Calculated properties

Compound; Space group; Method; Mean distance from Fr to its 8 nearest neighbours [Å]; Mean distance from Cs to its 8 nearest neighbours [Å]
CsFr₂I₃Cl₆; C2/m, monoclinic; r2SCAN meta-GGA; 3.733; 3.703